{"formula": "antipolar orthorhombic (Pbca) Hf₀.₅Zr₀.₅O₂ where Sc occupies 6.25% of the cation sites and the O sublattice has 1.56% compensating and 3.12% uncompensated vacancies", "case": "zero external stress, random alloy modelled by one Hf₁₅Zr₁₅Sc₂O₆₁ SQS", "xc": "HSE06 on r2SCAN+rVV10 geometries", "remark": "not checked against measurements", "calculated band gap E_g (counting any defect levels) [eV]": 1.43}
{"formula": "Pca2₁ Hf₀.₅Zr₀.₅O₂ with 3.12% Sr on cation sites, compensated by vacancies on 1.56% of O sites", "case": "(001) thin film under -1% biaxial strain, one quasirandom Zr₁₆Hf₁₅SrO₆₃ supercell", "xc": "DFT (PBEsol)", "remark": "not checked against measurements", "calculated band gap E_g (counting any defect levels) [eV]": 3.63}
{"formula": "monoclinic (P21/c) ZrO₂:Ce, 12.5% cation substitution, dopants in successive adjacent cation planes perpendicular to the polar phase's c direction", "case": "no applied stress or strain, modeled with a Zr₂₈Ce₄O₆₄ cell", "xc": "r2SCAN meta-GGA", "remark": "not checked against measurements", "calculated band gap E_g (counting any defect levels) [eV]": 2.34}
{"formula": "wurtzite ZnO alloyed with Be at 4.17% of the cation sites", "case": "zero stress, one Zn₄₆Be₂O₄₈ SQS supercell, coherent switching path through the planar layered-hexagonal structure", "xc": "HSE06 on r2SCAN+rVV10 geometries", "calculated band gap E_g (at the transition state) [eV]": 2.86}